Simulation summary

Within r2SCAN+rVV10, CaAl3NOF12 [R3m, no. 160] is found to have a total magnetic moment per atom of 0.0 Bohr magnetons per atom.
Within HSE06, Aurivillius-phase La2Bi2Ti3O12 is found to have a total magnetic moment per atom of 0.0 Bohr magnetons per atom.
Within r2SCAN, Rb3Sc(BO3)2 [Fd-3m, no. 227] is found to have a total magnetic moment per atom of 0.0 Bohr magnetons per atom.
Within r2SCAN, Li2CaTiO4 [I-42m] is found to have a total magnetic moment per atom of 0.0 Bohr magnetons per atom.
Within r2SCAN, Ag4AsSe4Cl [I-4, no. 82] is found to have a total magnetic moment per atom of 0.0 Bohr magnetons per atom.
Within r2SCAN, HgS2 [Pa-3, no. 205] is found to have a total magnetic moment per atom of 0.0 Bohr magnetons per atom.
Cu3Nb7O19 [C2, no. 5] was studied in r2SCAN+U, where its total magnetic moment per atom equals 0.0 Bohr magnetons per atom.
RbB4N4 [P-6m2] was studied in r2SCAN+rVV10, where its total magnetic moment per atom equals 0.0 Bohr magnetons per atom.
TiP2O7 [Pa-3, no. 205] was studied in r2SCAN, where its total magnetic moment per atom equals 0.0 Bohr magnetons per atom.
Li2Mg12ScAlO16 [P4/mmm] was studied in r2SCAN+rVV10, where its total magnetic moment per atom equals 0.0 Bohr magnetons per atom.
Within r2SCAN, BaAgHSe [P4/nmm, no. 129] is found to have a total magnetic moment per atom of 0.0 Bohr magnetons per atom.
Within r2SCAN, Ag6Al2GeO6 [P-31m, no. 162] is found to have a total magnetic moment per atom of 0.0 Bohr magnetons per atom.
Y3Ge6N11 [P4bm, no. 100] was studied in r2SCANh, where its total magnetic moment per atom equals 0.0 Bohr magnetons per atom.
Within r2SCAN, Lu5YN4 [R-3m, no. 166] (remark: the magnetic order is undecided) is found to have a total magnetic moment per atom of 0.2 Bohr magnetons per atom.
TiNi3 [P63/mmc, no. 194] was studied in r2SCAN, where its total magnetic moment per atom equals 0.0 Bohr magnetons per atom.
Within r2SCAN+rVV10, BiOCl [R-3m, no. 166] is found to have a total magnetic moment per atom of 0.0 Bohr magnetons per atom.
MgAg3 [P4/mmm, no. 123] was studied in r2SCAN, where its total magnetic moment per atom equals 0.0 Bohr magnetons per atom.
TbMoN3 [I41, no. 80] was studied in r2SCAN (remark: 4f moments left out), where its total magnetic moment per atom equals 0.0 Bohr magnetons per atom.
Within r2SCANh, SrCaAuBi [P4/nmm, no. 129] is found to have a total magnetic moment per atom of 0.0 Bohr magnetons per atom.
Within PBEsol, IrOs2O6 [P42/mnm, no. 136] is found to have a total magnetic moment per atom of 0.0 Bohr magnetons per atom.
Ge2TeSe [R3m, no. 160] was studied in rev-vdW-DF2, where its total magnetic moment per atom equals 0.0 Bohr magnetons per atom.
RhIrSe3 [R3c, no. 161] was studied in r2SCAN+rVV10, where its total magnetic moment per atom equals 0.0 Bohr magnetons per atom.
Pt2Ag [P-3m1] was studied in optB86b-vdW, where its total magnetic moment per atom equals 0.0 Bohr magnetons per atom.
LiAlSn3O8 [P63mc, no. 186] was studied in HSE06, where its total magnetic moment per atom equals 0.0 Bohr magnetons per atom.
Within r2SCAN, Li2TiS3 [P-1, no. 2] is found to have a total magnetic moment per atom of 0.0 Bohr magnetons per atom.
CsCoGe2O6 [P-31m, no. 162] was studied in r2SCAN+U, where its total magnetic moment per atom equals 0.0 Bohr magnetons per atom.
Within r2SCAN+rVV10, MgIn [P4/mmm] is found to have a total magnetic moment per atom of 0.0 Bohr magnetons per atom.
Li3TaTe4 [P-43m, no. 215] was studied in r2SCAN+rVV10, where its total magnetic moment per atom equals 0.0 Bohr magnetons per atom.
Li4MoO5 [P-1, no. 2] was studied in r2SCAN+U, where its total magnetic moment per atom equals 0.0 Bohr magnetons per atom.
Within r2SCAN, ScCoB2 [Cmcm, no. 63] is found to have a total magnetic moment per atom of 0.0 Bohr magnetons per atom.
Within r2SCAN+rVV10, PbGeSe2 [R3m, no. 160] is found to have a total magnetic moment per atom of 0.0 Bohr magnetons per atom.
Within r2SCAN, ThRu3Si2 [P63/mcm, no. 193] is found to have a total magnetic moment per atom of 0.0 Bohr magnetons per atom.